First-principles data

formula  symmetry  system  functional  remark  work function [eV]
HfNbN2  Pbcm  (110) surface, 8.0 Å film  HSE06  -  3.50
Hf₄Sb₂AsP  P-3m1  (11-20) face, d_slab = 7.6 Å  r2SCAN  -  4.13
AlAu₂  Cmc2₁  (010) face, d_slab = 4.4 Å  PBEsol  -  4.73
AuNi₂PtSc₄  R-3m  (11-20) face, d_slab = 6.8 Å  HSE06  -  3.53
PtIr₈  I4/mmm  (101) face, d_slab = 10.4 Å  r2SCAN  -  5.28
GaZnAg₂Sc₄  R-3m  (11-20) face, d_slab = 4.7 Å  LDA  -  3.95
Zr3TaSe8  -  neutral Zr vacancy (site 2 of 2) in a sheet, 36-atom cell  r2SCAN+D3(BJ)  -  5.94
AuAgSb  F-43m  (110) surface, 9.1 Å film  PBEsol  -  4.66
Mg4La2PtAg  Amm2  (010) surface, 6.6 Å film  r2SCAN+SOC  -  3.17
Cu₈Sb  -  (110)-oriented film, ~11 Å thick, outermost Cu replaced by Au  HSE06  -  5.35
Si₂Te₃  -  nanosheet  r2SCAN+SOC  doubtful  4.78
RhV₂C  R3m  (11-20) face, d_slab = 8.5 Å  BEEF-vdW  -  4.32